Computed values

Formula	Case	Theory	Remark	Energy relative to bulk rutile (P42/mnm) and isolated HCl at 0 K [meV per cation]
unsupported 6-cation-layer slab model of the rutile (P42/mnm) TiO2 (101) surface	2 adsorbed HCl per face in a 2×1 cell (50 Å²)	PBEsol on r²SCAN+rVV10 geometries	not checked against measurements; these methods wrongly put other TiO2 phases below rutile	41.7